Computed values

At the r2SCAN+U+rVV10 and PBEsol+U level, W6PCl17 (space group C2) (remark: signs depend on the cell's orientation) shows an e14 component of the piezoelectric stress tensor of 0.01 C m⁻², an e16 component of the piezoelectric stress tensor of 0.09 C m⁻², an e21 component of the piezoelectric stress tensor of 0.07 C m⁻², an e22 component of the piezoelectric stress tensor of 0.13 C m⁻², an e23 component of the piezoelectric stress tensor of 0.07 C m⁻² and an e25 component of the piezoelectric stress tensor of 0.00 C m⁻².